Calculated properties

compound	symmetry	theory	result	experiment
B₂GaMg₂Rh₅	#127	DFT (r2SCAN)	density 8.57 g/cm³; energy above competing phases -81 meV/atom; cohesive energy 5.29 eV/atom; states at Fermi level 0.25 per eV per atom	-
Li2MgGa2	I41/amd	DFT (PBE)	density 3.12 g/cm³; energy above competing phases 141 meV/atom; cohesive energy 2.13 eV/atom; states at Fermi level 0.28 per eV per atom	-
WMoTe4	P-6m2	optB86b-vdW	density 8.54 g/cm³; energy above competing phases 18 meV/atom	-
HgPo (mercury polonide)	#225	r2SCAN+rVV10	density 11.41 g/cm³; energy above competing phases 56 meV/atom; cohesive energy 1.58 eV/atom; states at Fermi level 0.60 per eV per atom	density = 11.1 g/cm³ (halite type)
YPtSb (yttrium platinum antimonide)	#186	DFT (r2SCAN)	density 9.99 g/cm³; energy above competing phases 113 meV/atom; cohesive energy 5.35 eV/atom; states at Fermi level 0.09 per eV per atom	-
ordered Rb₂Ba₀.₅Sr₀.₅Ag	#160	r2SCAN+rVV10	density 2.62 g/cm³; energy above competing phases 48 meV/atom; cohesive energy 1.81 eV/atom; states at Fermi level 0.67 per eV per atom	-
AcLaO₂	#123	DFT (r2SCAN)	density 9.09 g/cm³; energy above competing phases 144 meV/atom; cohesive energy 6.19 eV/atom; states at Fermi level 0.51 per eV per atom	-
Na7Ag	Fm-3m	DFT (r2SCAN)	density 1.76 g/cm³; energy above competing phases 84 meV/atom; states at Fermi level 0.42 per eV per atom	-